formula  symmetry  method  remark  heat of formation [eV per atom]
Hg2Mg2S3Te  P4mm  PBEsol+D3(BJ)  doubtful: it includes the strain energy of another functional's geometry  -0.75
Cu3In2Bi  Amm2  vdW-DF-C09  -  0.20